First-principles data

crystal & case & theory & remark & energy change on moving the solute from a substitutional site in bulk Mo to the most stable segregation site [eV] \\
\hline
Y at the Σ3 (112)[1-10] symmetric tilt grain boundary in bcc Mo & one solute atom per 0.73 nm² & RPBE & the same calculation in r2SCAN missed its lab check & -0.19 \\